Simulation summary

* cubic Cu₄PtHf (F4̄3m, no. 216): DFT (PBEsol) (remark: doubtful: two programs disagree under PBEsol) orientationally averaged unscreened plasma frequency 2.799 eV, ρ × λ (directional average) 27.51 10⁻¹⁶ Ω m²
* rhombohedral CuLaGe₂ (R3̄m, no. 166): DFT (PBEsol) (remark: doubtful) orientationally averaged unscreened plasma frequency 3.039 eV, intraband plasma energy for polarisation parallel to the basal plane 3.309 eV, Drude ħω_p (c-axis component) 2.410 eV